Computed values

RPBE gives the Al vacancy on Al-terminated D513 Cu2Al3(0001) (ideal cut) (remark: the same calculation in r2SCAN missed its lab check on pure metals' adatoms; another, rearranged cut of this plane is lower; this ideal face wouldn't be stable in equilibrium) a migration barrier of 0.60 eV and an activation energy of diffusion, formation plus migration (stoichiometric crystal at 300 °C) of 1.70 eV.

DFT-PBEsol predicts that C migration by the interstitial mechanism in wurtzite ZnO (P63mc) (path: the lowest for long-range travel within one plane, charge +2) (remark: not checked against measurements) has a migration barrier of 1.02 eV.

RPBE predicts that Al on Pt's site paired with one Pt vacancy in PtAl (P213) (remark: the same calculation in r2SCAN missed its lab check on diffusion in compounds) has a migration barrier of 2.20 eV and an activation energy of diffusion, formation plus migration (stoichiometric crystal at 300 °C) of 5.68 eV.

RPBE predicts that an Ir adatom on the (100) surface of fcc Ir (ideal cut) (remark: the same calculation in r2SCAN missed its lab check) has a migration barrier of 0.50 eV and an activation energy of diffusion, formation plus migration of 1.17 eV.

DD-r²SCAN predicts that the gallium–vacancy pair moving on the silicon sublattice in Si (path: the lowest for long-range travel, charge -1) has a migration barrier of 1.29 eV.

DFT-r2SCAN gives Al_i diffusion in hexagonal MoP (P-6m2) (remark: not checked against measurements) a migration barrier (within the (001) plane) of 1.37 eV, a migration barrier (in all three dimensions) of 1.45 eV and a solution energy at the highest saddle (against bulk Al) of 5.93 eV.

DFT-r2SCAN gives a single Ca adatom on the Ca-terminated (311) surface of C15-Al2Ca (ideal cut, lowest-energy termination) (remark: this method missed its lab check on pure metals' adatoms; uses lower magnetic states in which it wasn't relaxed; this ideal face wouldn't be stable in equilibrium) a migration barrier (along [0-11]) of 0.95 eV, an activation energy of diffusion, formation plus migration (along [0-11], stoichiometric crystal at 300 °C) of 1.26 eV and a migration barrier counted from the lowest metastable state on its path (along [0-11]) of 0.71 eV.

DFT-HSE06 gives H_i diffusion in cubic CaF2 (Fm-3m) (path: the lowest for long-range travel, charge +1) (remark: not checked against measurements) a migration barrier of 0.52 eV, a migration volume (positive if pressure raises the barrier) of 0.9 Å³, a slope of the migration barrier with tensile biaxial strain in the (001) plane (minimum over orientations) of -15 meV/%, a slope of the migration barrier with tensile biaxial strain in the (001) plane (maximum over orientations) of 10 meV/%, a slope of the migration barrier with tensile strain under uniaxial stress along [110] (minimum over orientations) of -24 meV/% and a slope of the migration barrier with tensile strain under uniaxial stress along [110] (maximum over orientations) of 17 meV/%.

DFT-HSE06 predicts that Na migration by the interstitial mechanism in CuAu-I ordered InGaAs2 (P-4m2) (an ordered alloy, path: the lowest for long-range travel within one plane, charge +1) (remark: not checked against measurements) has a migration barrier of 0.81 eV.

DFT-PBEsol predicts that the ruthenium self-interstitial in cubic AlRu (Pm-3m) (remark: the same calculation in r2SCAN missed its lab check on diffusion in compounds; uses lower magnetic states in which it wasn't relaxed) has a migration barrier of 0.11 eV and an activation energy of diffusion, formation plus migration (stoichiometric crystal at 300 °C) of 5.60 eV.

RPBE gives He migration by the interstitial mechanism in fluorite-type CoSi2 (Fm-3m) (path: the lowest for long-range travel) (remark: not checked against measurements) a migration barrier of 3.00 eV, a migration volume (positive if pressure raises the barrier) of 8.4 Å³, a slope of the migration barrier with tensile biaxial strain in the (001) plane (minimum over orientations) of -95 meV/%, a slope of the migration barrier with tensile biaxial strain in the (001) plane (maximum over orientations) of -53 meV/%, a slope of the migration barrier with tensile strain under uniaxial stress along [100] (minimum over orientations) of -29 meV/% and a slope of the migration barrier with tensile strain under uniaxial stress along [100] (maximum over orientations) of -4 meV/%.

DFT-PBEsol predicts that diffusion of the Ni vacancy along the coincidence interface of NiAl(110) with Ru(0001) (matched at 8:15 surface cells, rotated by 30°, Ru strained by -0.2% and -2.2%) (remark: the same calculation in r2SCAN missed its lab check; an idealized interface) has a migration barrier (along [001]) of 1.91 eV.

DFT-r2SCAN gives Sb_i diffusion in 4H-SiC (path: the lowest for long-range travel within one plane, charge +3) (remark: not checked against measurements) a migration barrier of 3.93 eV.

DD-r²SCAN gives F migration by the interstitial mechanism in MgO (Fm-3m) (path: the lowest for long-range travel, charge +1) (remark: not checked against measurements) a migration barrier of 2.57 eV, a migration volume (positive if pressure raises the barrier) of 1.5 Å³, a slope of the migration barrier with tensile biaxial strain in the (001) plane (minimum over orientations) of -162 meV/%, a slope of the migration barrier with tensile biaxial strain in the (001) plane (maximum over orientations) of 45 meV/%, a slope of the migration barrier with tensile strain under uniaxial stress along [110] (minimum over orientations) of -113 meV/% and a slope of the migration barrier with tensile strain under uniaxial stress along [110] (maximum over orientations) of 21 meV/%.

RPBE predicts that the Si adatom on Ru/Si-terminated Pnma Ru2Si(010) (ideal cut) (remark: the same calculation in r2SCAN missed its lab check on pure metals' adatoms; this ideal face wouldn't be stable in equilibrium) has a migration barrier (along [100]) of 0.53 eV and a migration barrier (across [100]) of 1.43 eV.

RPBE predicts that a vacant silicon site in hexagonal NbSi2 (P6_222) (remark: the same calculation in r2SCAN missed its lab check on diffusion in compounds) has a migration barrier (in the basal plane) of 0.47 eV, an activation energy of diffusion, formation plus migration (in the basal plane, stoichiometric crystal at 300 °C) of 2.68 eV, a migration barrier (along c) of 0.77 eV and an activation energy of diffusion, formation plus migration (along c, stoichiometric crystal at 300 °C) of 2.98 eV.

DFT-PBEsol predicts that O migration by the interstitial mechanism in zinc-blende GaP (F-43m) (path: the lowest for long-range travel, charge 0) (remark: not checked against measurements) has a migration barrier of 1.98 eV, a migration volume (positive if pressure raises the barrier) of -0.7 Å³, a slope of the migration barrier with tensile biaxial strain in the (001) plane (minimum over orientations) of -16 meV/%, a slope of the migration barrier with tensile biaxial strain in the (001) plane (maximum over orientations) of 44 meV/%, a slope of the migration barrier with tensile strain under uniaxial stress along [110] (minimum over orientations) of -8 meV/% and a slope of the migration barrier with tensile strain under uniaxial stress along [110] (maximum over orientations) of 37 meV/%.

RPBE predicts that the titanium–vacancy pair moving on the ruthenium sublattice in Ru (path: the lowest for long-range travel) has a migration barrier of 2.12 eV.

DFT-r2SCAN gives diffusion of the Co self-interstitial along the coincidence interface of Si-terminated CoSi2(111) with β-Si3N4(0001) (matched at 4:1 surface cells, rotated by 0°, Si3N4 strained by -1.2% and -1.2%) (remark: this method missed its lab check; an idealized interface; not relaxed in its magnetic state) a migration barrier (along [-101]) of 2.50 eV, a migration barrier (along [1-21]) of 2.50 eV, a migration barrier in the easiest direction minus the bulk's of -0.20 eV and a migration barrier in the easiest direction minus the bulk's, plus the segregation energy of -0.01 eV.

RPBE gives a single Ru adatom on the Si-terminated surface of the CsCl-type RuSi(210) slab (ideal cut, lowest-energy termination) (remark: the same calculation in r2SCAN missed its lab check on pure metals' adatoms; uses lower magnetic states in which it wasn't relaxed; this ideal face wouldn't be stable in equilibrium) a migration barrier (along [001]) of 1.16 eV and an activation energy of diffusion, formation plus migration (along [001], stoichiometric crystal at 300 °C) of 2.08 eV.

RPBE on r²SCAN geometries gives Ru migration by the vacancy mechanism in Ti2AlN (P63/mmc) (on Al's site, paired with a vacancy of Al) (remark: not checked against measurements; activation energies built on it missed their lab check) a migration barrier (within the (001) plane) of 0.78 eV and a top of the highest hop in which the guest moves (above the lowest guest-vacancy pair) of 0.74 eV.

DFT-PBEsol predicts that the carbon–vacancy pair moving on the oxygen sublattice in monoclinic HfO2 (P2_1/c) (path: the lowest for long-range travel along one line, charge 0) (remark: not checked against measurements) has a migration barrier of 2.74 eV, a migration volume (positive if pressure raises the barrier) of 11.5 Å³, a slope of the migration barrier with tensile biaxial strain in the (001) plane of 32 meV/% and a slope of the migration barrier with tensile strain under uniaxial stress along [100] of -192 meV/%.

DFT-PBEsol predicts that Na_i diffusion in Ge (path: the lowest for long-range travel, charge +1) has a migration barrier of 0.89 eV.

DFT-PBEsol gives As_i diffusion in alpha-quartz SiO2 (path: the lowest for long-range travel along one line, charge -1) (remark: not checked against measurements) a migration barrier of 0.67 eV.